First-principles data

With SevenNet-0 (machine-learned potential), we obtain for V$_3$Ru$_2$Fe$_2$ (space group R$\bar{3}$m, no. 166) a C$_{44}$ of 28.80 GPa, a Voigt-Reuss-Hill Poisson ratio ν$_{VRH}$ of 0.409, a longitudinal sound velocity v$_l$ (polycrystalline) of 5.554 km/s, a S-wave velocity of the polycrystalline material of 2.179 km/s and a Debye temperature from elastic constants of 316.4 K.
Calculations on LiFeCl$_4$ (space group I$\bar{4}$, no. 82) with GGA-PBEsol yield an E$_{form}$ of -1.13 eV/atom.
With r2SCAN meta-GGA, we obtain for a (0001) film of MgAg3Zn3 (about 9 Å thick (on the ordered crystal's own axes), with Au for the outermost Ag) an electronic DOS in a window of about ±0.2 eV centered on the Fermi energy of 0.343 states/eV per atom.
Calculations on MgSbSe$_2$I (space group C2/m, no. 12) with PET-OMat-S (machine-learned potential) yield a bulk modulus B$_0$ of 23 GPa.
Calculations on the SrIrZn$_2$(11$\bar{2}$0) surface (space group R$\bar{3}$m, no. 166) (10.7 Å thick) with r2SCAN+rVV10 yield an electronic DOS in a window of about ±0.2 eV centered on the Fermi energy of 0.530 states/eV per atom.
Calculations on neutral v$_{La}$ in La$_2$CdZnAs$_2$O$_2$ (space group P$\bar{4}$m2, no. 115) (32-atom supercell, referenced to the pure elements) with MACE-MPA-0+D3(BJ) (machine-learned potential) yield a defect formation energy of 7.99 eV.
With r2SCAN meta-GGA, we obtain for neutral Au$_{In}$ in AuIn (space group P2$_1$/m, no. 11) (Au-rich case, periodic cell with 24 atoms) a defect formation energy of 0.30 eV.
With PET-OMAD-S (machine-learned potential), we obtain for InAl2BAs4 (space group R3m) an E$_{form}$ of -0.07 eV/atom.
Calculations on neutral Sr$_{i}$ in Sr$_2$MgIn$_7$ (space group P$\bar{4}$m2, no. 115) (40 atoms/cell) with r2SCAN meta-GGA yield an electronic DOS in a window of about ±0.4 eV centered on the Fermi energy of 0.308 states/eV per atom.
With HSE06 hybrid DFT, we obtain for F$_{O}$ (site 3 of 3) in MgY$_2$HfO$_6$ (space group P2$_1$/c, no. 14) (1 out of 24) a calculated largest spacing between adjacent energy levels near the Fermi level of 5.095 eV, a calculated HOMO-LUMO gap of 1.442 eV, a total magnetic moment per cell of 1 μB and a highest spin magnetic moment among all atomic sites of 0.212 μB.
Calculations on Ti$_4$S$_6$TeSe (space group Cm, no. 8) with rev-vdW-DF2 yield an electronic DOS in a window of about ±0.4 eV centered on the Fermi energy of 0.343 states/eV per atom and a mixing energy relative to Ti$_2$S$_3$Se and Ti$_2$S$_3$Te in the Pm structure of 2.919 meV atom⁻¹.
With AM05, we obtain for the Ba$_5$Sr$_2$Au$_2$(11$\bar{2}$0) surface (space group P$\bar{3}$m1, no. 164) (4.5 Å thick) a calculated band gap of 0.00 eV.
Calculations on Hf$_{Ti}$ (next to 4 Co, 6 Ti and 4 W) in Ti$_4$WCo$_3$ (space group P4/mmm, no. 123) (1 out of 16) with HSE06 hybrid DFT yield an electronic DOS in a window of about ±0.4 eV centered on the Fermi energy of 0.646 states/eV per atom.
Calculations on the (10-10) surface of ScNiSn (space group P-62m) (18.5 Å film) with HSE06 hybrid DFT (remark: doubtful: it includes the strain energy of another functional's geometry) yield a surface formation energy of 1.59 J/m2.
With SCAN+rVV10, we obtain for the Li$_2$MgZnN$_2$(11$\bar{2}$0) surface (space group R3m, no. 160) (3.5 Å thick) an ionization potential of 3.28 eV.
Calculations on Hf$_2$PdAg$_3$ (space group P4mm, no. 99) with r2SCAN meta-GGA yield a unit-cell edge length a of 3.500 angstrom and a lattice parameter c of 8.797 angstrom.